Calculated properties

r2SCAN+SOC predicts that TaTiSi2 (Amm2) has a density of states within about 0.2 eV of the Fermi level of 0.525 states/eV per atom and a mean Fermi velocity of 4.059 10⁵ m/s.
PET-OMat-S (machine-learned potential) predicts that hexagonal Ni₆Ge₂Si (P-62m, No. 189) has a shear modulus (Hill average) of 38.09 GPa, a Young's modulus (Hill average) of 104.9 GPa, an elastic constant C11 of 269.9 GPa, an elastic constant C12 of 129.2 GPa, an elastic constant C13 of 166.4 GPa and an elastic constant C33 of 145.1 GPa.
PET-OMat-S (machine-learned potential) gives rhombohedral SrMgSe₂ (R-3m, No. 166) (under biaxial strain of +0.5% in the (0001) plane) an energy relative to the unstrained cell of 0.370 meV/atom and a mean in-plane stress, positive in tension of 0.457 GPa.
hybrid DFT (HSE06) predicts that orthorhombic Ag₂ZnSiS₂Se₂ (Fmm2, No. 42) (at the lattice parameters of Ag₂ZnGeS₂Se₂) has a computed smallest direct gap of 1.683 eV.
hybrid DFT (HSE06) predicts that trigonal Ta₃NbV₂C₆ (P3m1, No. 156) has a formation energy of -0.6 eV/atom.
HISS gives orthorhombic Ta₅Ru (Cmmm, No. 65) (under uniaxial strain of +4.5% in the [100] direction) a volume of 17 Å³/atom.
DFT (PBEsol) gives orthorhombic LaAlOTe₂ (Pca2₁, No. 29) a mean electron effective mass of 0.48 m_e.
PET-OMat-S (machine-learned potential) gives CsCl-type RhIn (Pm-3m, No. 221) (under biaxial strain of +1.6% in the (110) plane) a lowest optical phonon at the zone centre (negative if imaginary) of 140.4 cm⁻¹.
DFT (PBEsol) gives GaAl2As3 (Cmc21) a mean electron effective mass of 0.18 m_e.
PET-OMAD-S (machine-learned potential) gives tetragonal BeCu₂Br₄ (I-42m, No. 121) an elastic constant C44 of 19.96 GPa, a Poisson's ratio (Hill average) of 0.306, a longitudinal speed of sound in a polycrystal of 3.135 km/s, a transverse speed of sound in a polycrystal of 1.657 km/s and an elastic Debye temperature of 193.9 K.
PET-OMat-S (machine-learned potential) gives rhombohedral CdAlAsSe (R3m, No. 160) (under biaxial strain of -3% in the (0001) plane) an energy relative to the unstrained cell of 16.45 meV/atom and a mean in-plane stress, positive in tension of -3.492 GPa.
PET-OMat-S+D3(BJ) (machine-learned potential) predicts that monoclinic RhInBr₆ (C2, No. 5) (remark: without LO-TO splitting) has a highest zone-center phonon frequency of 252 cm-1.